Calculations on zinc blende cadmium telluride (F-43m, no. 216) with DFT-PBEsol yield a d_Cd–Te (4 nearest Te) of 2.81 Å and a radial force constant kr between Cd and each of its 4 nearest Te neighbours of 3.4 eV/Å².